Calculations on K2TaNbO6 (space group Amm2) with GW (G0W0 from PBEsol) yield a calculated energy band gap of 3.10 eV. Experiment gives KTa0.5Nb0.5O3 (alloy) a band gap of 3.6 eV.
Calculations on gamma-TiH (space group P42/mmc) with rev-vdW-DF2 yield a calculated energy band gap of 0.00 eV.
With optB86b-vdW, we obtain for K₃LiGe₄ (potassium lithium germanide) (space group Pnma, #62) a calculated energy band gap of 1.17 eV.
Calculations on the V-Ag compound V₄Ag₅ (space group I4/mmm, #139) (lattice parameters set to V₄Zn₅ values) with DFT (PBE) yield a calculated energy band gap of 0.00 eV.